Calculated properties

## trigonal Hf2Se3Te3Zr (space group P3m1, #156)
MS1 results
remark: doubtful: it includes the strain energy of another functional's geometry
ΔEf: -1.11 eV atom⁻¹

## tetragonal Ir5Pt (space group P4/mmm, #123)
DFT-r2SCAN results
D(E) averaged from about 0.2 eV below to about 0.2 eV above EF: 0.977 states/eV per atom

## rhombohedral iridium trioxide (space group R-3c, #167), (11-20) plane strained biaxially by +2%
DFT-r2SCAN results
strain perpendicular to the (11-20) plane: -0.816 %

## cubic Ba2NbO6Tl (space group Fm-3m, #225)
MACE-MPA-0 (machine-learned potential) results
incompressibility: 116 GPa